Calculated properties

Compound	Space group	Method	Reciprocal of the direction-averaged inverse hole effective mass [m_0]
In2ScKBr6	R3	OFR2	1.629